Formula	Space group	Case	Functional	Remark	Result
monoclinic Sr2ZnWO6	-	-	GGA-PBEsol	-	calculated smallest direct gap 3.180 eV
FePd	R-3m	(11-20)-oriented surface, 6.7 Å film	SevenNet-l3i5 (machine-learned potential)	-	surface formation energy 1.55 J/m²
Al3GaSb4	P-43m	-	GGA-PBEsol	-	calculated VBM–CBM gap 0.42 eV
GaAlNAs	P3m1	V(As)^× (next to 1 Al and 3 Ga), 32-atom cell, from the pure elements	r²SCAN	doubtful: it includes the strain energy of another functional's geometry	E_form 2.39 eV
Sn2PtS2Se4	Cm	freestanding sheet, 1 layer	PBE+D3(BJ)	-	mean distance to the closest neighbouring atom 2.542 Å; thickness between the outermost atoms 3.240 Å; a-axis lattice constant 3.732 Å; unit cell dimension b 19.24 Å
spinel Sc2ZnS4	-	Sc(i)^×, 28-atom cell	GGA-PBE	-	maximum displacement of a host atom from its unrelaxed position 0.370 Å
ordered In0.5Sc0.5N	P3m1	(11-20)-oriented surface, 7.1 Å film	PET-OMAD-S (machine-learned potential)	-	surface formation energy 1.51 J/m²
SnSi5	Imm2	(010) surface, 17.8 Å film, hydrogen-capped	PW91	-	VBM depth below vacuum 4.34 eV
WS2	-	freestanding sheet	GGA-PBE	-	electron affinity (EA) 3.91 eV
BeBr2	Ibam	B(Be), 25% B	r2SCAN+D3(BJ)	-	cell spin magnetic moment 1 μ_B; largest local magnetic moment (spin contribution) 0.396 μ_B
Cs2SnI6 double perovskite	-	(111)-oriented surface, 7.0 Å film	GGA-PBE	-	surface formation energy 0.04 J/m²
fluorite-type NiSi2	-	(111)-oriented surface, 12.4 Å film	vdW-DF-cx	-	surface formation energy 1.38 J/m²
WC-type MoP	-	(11-20)-oriented surface, 6.5 Å film	GGA-PBE	-	average DOS within approximately ±0.2 eV of the Fermi level 0.789 states/eV per atom
Ag2CuSn	Pmm2	Au(Cu), 25% Au	r²SCAN	-	average DOS within approximately ±0.4 eV of the Fermi level 0.250 states/eV per atom
D022 TiAl3	I4/mmm	(100)-oriented surface, 5.7 Å film	EAM (force field)	-	surface formation energy 0.95 J/m²
Mn	Fm-3m	(110)-oriented surface, 16.1 Å film	PET-OMat-S (machine-learned potential)	-	surface formation energy 2.77 J/m²